DFT results

r2SCAN+D3(BJ) predicts that the neutral Rh_S defect (next to 1 Ir and 3 Rh) in Rh5IrS8 (I-4m2, No. 119) (28 atoms per supercell, pure elements as reference) (remark: doubtful) has an E_form of 3.4 eV. GGA-PBEsol gives the neutral S_Te defect (site 1 of 2) in Zn3STe2 (P63mc, No. 186) (36 atoms per supercell, pure elements as reference) an E_form of -0.8 eV. GGA-PBEsol predicts that the (11-20) face of TbLiSe2 (R-3m, No. 166) (film 4.0 angstroms in thickness) has a surface energy σ of 0.7 J m⁻². r²SCAN gives the (100) face of NiNaO2 (Pmmn, No. 59) (film 11.2 angstroms in thickness) a net spin moment of 0.4 μB per atom. HSEsol gives a neutral N vacancy in TiV2N (P4/nmm) (32-atom cell) a DOS near EF (about ±0.4 eV) of 0.642 states/eV per atom. v2-sregTM gives mitrofanovite Pt3Te4 (R-3m) a DOS near EF (about ±0.4 eV) of 0.347 states/eV per atom. r²SCAN predicts that the (10-10) face of In3AgIr2Y3 (P-62m, No. 189) (film 6.6 angstroms in thickness) (remark: doubtful) has a DOS near EF (about ±0.2 eV) of 0.786 states/eV per atom. GGA-PBEsol predicts that the neutral Va_Sn defect (next to 6 Se) in SnPbSSe (R3m, No. 160) (periodic cell with 32 atoms) has a calculated gap between the highest occupied and lowest unoccupied levels of 0.000 eV.